{"compound": "LiSbF6", "space_group": "No. 148", "method": "DFT-r2SCAN", "elastic tensor component C15 [GPa]": -0.1}
{"compound": "C6H8CuN10O2", "space_group": "No. 14", "method": "r2SCAN+rVV10 shifted to the HSE06 gap", "direct absorption onset at α = 1 μm⁻¹ [eV]": 4.17, "calculated energy difference ΔE (absorption onset minus band gap) [eV]": 0.13, "direct absorption onset at α = 10 μm⁻¹ [eV]": 4.29, "α at 589 nm (direct transitions only) [per μm]": 0.00, "theoretical maximum power conversion efficiency of a 0.5 μm thick solar cell from direct absorption [%]": 0.0}